DFT results

* amorphous InGaZnO4 (cooled at 3 K/ps), Zn atom (bonded to 4 O at 1.93 to 2.13 Å), defect-free, quenched sample 1: LAK on r²SCAN geometries (remark: such values missed their lab check; a learned potential made the glass) ⁶⁷Zn C_Q 28.1 MHz